Calculated properties

We ran r2SCAN+rVV10//rev-vdW-DF2 on the dissociation step *CH3C(CH)NCCHN → *CH3C(CH)NC + *HCN on the (100) facet of CoSi terminated by both Co and Si (remark: the same calculation in rev-vdW-DF2 missed its lab check; the slab's lower magnetic state isn't used) and found that its forward barrier E_a,fwd, referenced to the adsorbed reactant is 1.18 eV.